r²SCAN predicts that neutral V$_\text{Mn}$ in CeMnSi [P4/nmm, #129] (24 atoms per supercell, pure elements as reference) (remark: doubtful: it includes the strain energy of another functional's geometry) has a defect formation energy of 0.8 eV.
v2-sregTM predicts that neutral V$_\text{C}$ (next to 1 Mo, 3 Ti and 2 W) in WTi$_3$Mo$_2$C$_6$ [C2/m, #12] (36-atom supercell) has a DOS within ~0.4 eV of E$_F$ of 0.367 states/eV per atom.
HISS gives the (010) face of Pb$_2$HgS$_2$I$_2$ [C2/m, #12] (11.1 Å thick layer) an ionization potential of 6.6 eV.
r²SCAN gives the (101) face of Sr$_2$Sb$_2$Te [I4/mmm, #139] (16.6 Å thick layer) an E$_{vac}$ − E$_{CBM}$ of 2.5 eV.
GGA-PBEsol predicts that the (010) face of HfTa$_5$Mn$_6$ [Cmmm, #65] (6.5 Å thick layer) has a total magnetic moment per atom of 0.4 μB/atom.
r²SCAN gives BaFeN$_3$ [C2/m, #12] a smallest interatomic separation of 1.174 angstrom.
PET-MAD-S 1.6 (machine-learned potential) gives CuTeSe [P2$_1$3, #198] an enthalpy of formation of -0.1 eV per atom.
MS-B86bl predicts that a film with its surfaces parallel to the (110) planes of HfFeRhAl (thickness: approx. 9 Å) (remark: doubtful) has a WF of 4.2 eV.
PBE0+SOC gives neutral As$_\text{Ga}$ (site 4 of 4) in InGa$_4$P$_4$As [R3m, #160] (30-atom supercell) a calculated largest energy gap near the Fermi level of 1.291 eV and a calculated HOMO-LUMO energy gap ΔE$_{HL}$ of 1.291 eV.
HSE06 gives Zr$_\text{Ti}$ in karrooite (magnesium dititanate) [Cmcm, #63] (1 in every 12 substituted) a calculated largest energy gap near the Fermi level of 4.609 eV and a calculated HOMO-LUMO energy gap ΔE$_{HL}$ of 4.609 eV. Experimentally, undoped MgTi2O5 (pseudobrookite, Cmcm) has a band gap of 3.4 eV.
r²SCAN+rVV10 gives Cr$_\text{In}$ in wurtzite indium arsenide (1 in every 18 substituted) a ΔE$_{sub}$ of 1.3 eV.
HSE06 predicts that neutral B$_\text{i}$ in Rh$_3$PtTe$_8$ [C2/m, #12] (36-atom supercell) has a DOS within ~0.4 eV of E$_F$ of 0.288 states/eV per atom.
HSE06 predicts that W$_\text{Mn}$ in a sheet of MgMn$_2$O$_8$ (1 in every 6 substituted) (remark: doubtful: differences from other cells or methods may come from unequal k-meshes, smearings or other settings) has a calculated largest energy gap near the Fermi level of 2.086 eV, a calculated HOMO-LUMO energy gap ΔE$_{HL}$ of 1.080 eV and a maximum atom-resolved spin moment of 0.643 μB.
GGA-PBEsol predicts that Co substituting for Ir in ZrTaIr2 [P4/mmm] (1 in 16) has a ΔE$_{sub}$ of 1.0 eV.
r²SCAN gives neutral Li$_\text{i}$ in BaOsTeO$_6$ [P312, #149] (27 atoms per supercell, pure elements as reference) a defect formation energy of -1.8 eV.
HSE06+D3(BJ) gives a two-dimensional crystal of HfTa$_2$SnSe$_8$ [P2/m, #10] (2-layer) a calculated VBM–CBM gap of 0.0 eV.
HSE06+D3 gives a two-dimensional crystal of CdAlCl$_4$ [P$\bar{1}$, #2] (1L nanosheet) a calculated lowest direct bandgap of 4.284 eV.
r²SCAN predicts that the (101) face of Rb$_4$SSe [P4/mmm, #123] (9.0 Å thick layer) has an ionization potential of 3.1 eV.
SCAN gives a neutral Os vacancy in Ba2OsH6 [Fm-3m] (36-atom cell) a net magnetic moment of the simulation cell (spin only) of 2 μB and a maximum atom-resolved spin moment of 0.553 μB.
r²SCAN gives neutral V$_\text{Rh}$ in Ba$_2$Rh [P$\bar{3}$m1, #164] (Ba-rich limit, 27-atom supercell) a defect formation energy of -0.8 eV.
HSE12 gives the (010) face of M-type gadolinium tantalate [C2/c, #15] (11.0 Å thick layer) a calculated VBM–CBM gap of 5.9 eV.
EAM (force field) gives Pt2NiCuAl6 [P3m1] a volume of 16 Å³/atom.
LDA gives neutral V$_\text{Sn}$ in Y$_4$SnPTe$_2$ [P2/m, #10] (32-atom supercell) a DOS within ~0.4 eV of E$_F$ of 0.402 states/eV per atom.
HSE06+D3(BJ) gives a neutral S vacancy (site 2 of 3) in TaSnS3Se [P3m1] (24-atom cell) (remark: doubtful) a DOS within ~0.4 eV of E$_F$ of 0.241 states/eV per atom.